DFT results

ordered GeS0.25Se0.25Te0.5, isolated sheet by rev-vdW-DF2 -> ionization potential 4.64 eV